DFT results

ωB97X-D3(BJ) gives the gas-phase oxidative addition Rh(acac)(CO) + GeH4 → RhH(GeH3)(acac)(CO) (acac: acetylacetonate) a net atomic charge of Rh in the product from Hirshfeld population analysis of 0.26 e.

ωB97X-D3(BJ) gives the gas-phase oxidative addition Rh(Me-amd)(CO) + HI → RhH(Me-amd)I(CO) (Me-amd: N,N'-dimethylacetamidinate) a net atomic charge of Rh in the product from Hirshfeld population analysis of 0.35 e.